DFT results

Crystal  Symmetry  System  Theory  net magnetic moment of the simulation cell (spin only) [μB]  Maximum spin magnetic moment on a single atom [μB]
InAl3N4  Pm, No. 6  point defect C_{N} (site 4 of 4), dopant: C, 6.25%  GGA-PBEsol  0.998  0.268